First-principles data

BaIr2Cu (space group R3m), -3.6% biaxial strain in the (0001) plane, other dimensions held; r2SCAN-L; density of states within about 0.2 eV of the Fermi level 0.985 states/eV per atom; mean Fermi velocity 2.616 10⁵ m/s; energy relative to the unstrained cell 71.70 meV/atom; mean in-plane stress, positive in tension -14.82 GPa
Mg<sub>2</sub>RuGa<sub>3</sub> (space group R-3m); WC; density of states within about 0.2 eV of the Fermi level 0.383 states/eV per atom
Hf<sub>2</sub>Si (space group I4/mcm), biaxially strained by +2.4% in the (001) plane, cell otherwise fixed; r2SCAN meta-GGA; density of states within about 0.2 eV of the Fermi level 0.315 states/eV per atom; energy relative to the unstrained cell 22.93 meV/atom; mean in-plane stress, positive in tension 7.879 GPa
HfZrZnIn (space group I4/mmm), under 15 GPa; DFT-LDA; density of states within about 0.2 eV of the Fermi level 0.662 states/eV per atom
Ti2MoGe2 (space group C2/m); HSE06 hybrid DFT; density of states within about 0.2 eV of the Fermi level 0.436 states/eV per atom
GeSiC (space group P3m1), under 6 GPa; PBEsol+SOC; density of states within about 0.2 eV of the Fermi level 0.193 states/eV per atom
TaWMo<sub>4</sub> (space group Cmmm), ε<sub>biax</sub> = -2% in the (010) plane; GGA-PBEsol; density of states within about 0.2 eV of the Fermi level 0.477 states/eV per atom; energy relative to the unstrained cell 22.19 meV/atom; mean in-plane stress, positive in tension -11.54 GPa
Cu<sub>2</sub>As (space group Fm-3m), at the lattice parameters of Rh<sub>2</sub>As; HSE06 hybrid DFT; density of states within about 0.2 eV of the Fermi level 0.303 states/eV per atom; mean Fermi velocity 10.43 10⁵ m/s
ZrRhPdAu (space group Pmmm); HSE06 hybrid DFT; density of states within about 0.2 eV of the Fermi level 0.127 states/eV per atom; shear modulus (Hill average) 91.08 GPa; Young's modulus (Hill average) 236.8 GPa; Poisson's ratio (Hill average) 0.300; longitudinal speed of sound in a polycrystal 4.993 km/s; transverse speed of sound in a polycrystal 2.669 km/s
PtPdCuSn (space group I-4m2); vdW-DF2; density of states within about 0.2 eV of the Fermi level 0.457 states/eV per atom; mean Fermi velocity 6.084 10⁵ m/s; Drude plasma energy (mean over directions) 5.683 eV; Drude plasma energy (in the basal plane) 4.758 eV; Drude plasma energy (along c) 7.184 eV; resistivity times mean free path, ρλ (mean over directions) 12.10 10⁻¹⁶ Ω m²
Ti<sub>2</sub>SiC (space group P4/mmm), under uniaxial strain of +1% in the [100] direction; TPSS; density of states within about 0.2 eV of the Fermi level 0.198 states/eV per atom; mean Fermi velocity 3.478 10⁵ m/s
IrPdO<sub>4</sub> (space group Cmmm), biaxially strained by +2.25% in the (001) plane, cell otherwise fixed; AM05; density of states within about 0.2 eV of the Fermi level 0.856 states/eV per atom; largest spin moment on one atom 0.000 μB
AlW<sub>3</sub> (space group P4/mmm); HISS; density of states within about 0.2 eV of the Fermi level 0.468 states/eV per atom; mean Fermi velocity 6.652 10⁵ m/s
anti-ThCr2Si2-type Gd<sub>2</sub>BiO<sub>2</sub>; LDA (VWN); density of states within about 0.2 eV of the Fermi level 0.146 states/eV per atom; spin polarisation near the Fermi level -13.22 %; largest spin moment on one atom 6.864 μB
Zr<sub>2</sub>PtPd (space group Cmmm), at the lattice parameters of Ti<sub>2</sub>PtPd; HSE06 hybrid DFT; density of states within about 0.2 eV of the Fermi level 0.626 states/eV per atom; mean Fermi velocity 6.593 10⁵ m/s
La3In2Ga (space group P-3m1); mBEEF; density of states within about 0.2 eV of the Fermi level 0.545 states/eV per atom